Computed values

(101) surface of α-cristobalite SiO2 with a single-silanol density of 4.9 nm⁻², C atom (in a molecule with no bond to the surface; bonded to H and 2 N; C-N 1.32 to 1.36 Å) of intact adsorbed 1,2,4-triazole, θ = 0.61 nm⁻² by r2SCAN ΔSCF on r2SCAN+rVV10 geometries (remark: its lab check passed, but had no case like this) → C 1s core ionization energy (relative to the vacuum level of the surface with no adsorbate, calibrated using one experimental peak) 292.54 eV